{"formula": "reaction Hdmap* → dmap* + H* on Al/Cu-terminated θ-CuAl2(101)", "case": "Hdmap: 1-dimethylamino-2-propanol, dmap: 1-dimethylamino-2-propoxide", "xc": "harmonic transition-state theory on rev-vdW-DF2", "remark": "this method missed its lab check on barriers", "log10 of the forward rate constant in s⁻¹ at 200 °C": 11.3, "log10 of the forward rate constant in s⁻¹ at 300 °C": 11.7, "log10 of the forward rate constant in s⁻¹ at 400 °C": 11.9, "log10 k_b (s⁻¹ per site, unit coverages) at 300 °C": 2.9, "common logarithm of the reaction probability per molecule striking the surface from the gas at 300 °C": 0.0}
{"formula": "monoclinic hafnium oxide", "case": "S_O–Hᵢ pair, on the O site with 3 Hf neighbours at a mean 2.08 Å, net spin 0 μB at charge +3 and 1 μB at charge +2", "xc": "r2SCAN + one-dimensional multiphonon theory with HSE06 coupling", "remark": "it has rearranged away from the named sites; one charge is never the lowest (negative U); from an extrapolated curve; other routes probably dominate; such values missed their lab check badly, and real capture can be far faster", "direct nonradiative multiphonon electron capture cross section at T = 300 K, initial charge state +3 [cm²]": 4.3e-16}